{"compound": "α-cristobalite SiO2(101) with 4.9 single silanols per nm²", "system": "O atom (in C6H17HfN2O; bonded to H and Hf; accepting an H bond from O) of the adsorbed product of the step O-Hf(NEtMe)3* + H2O → O-Hf(NEtMe)2(OH)* + HNEtMe (earlier: Hf(NEtMe)4 binds at O-H and loses NEtMe as HNEtMe), coverage 0.61 per nm²", "method": "r²SCAN+rVV10", "remark": "the product may have lower forms", "d(O–H) [angstrom]": 0.96, "d(O–Hf) [angstrom]": 2.01, "accepted H-bond length (H···acceptor, O donor) [angstrom]": 1.66, "height along the surface normal, measured from the adsorbate-free slab's topmost heavy atom [angstrom]": 1.4}
{"compound": "Σ61 (11 1 0)[001] symmetric tilt grain boundary in bcc Mo", "method": "r²SCAN + Landauer transport", "remark": "this method missed its lab check; may not be converged", "specific resistance [fΩ m²]": 0.321, "R̄ [%]": 28.5, "ballistic Landauer conductance per unit area [×10¹⁵ S/m²]": 0.8873}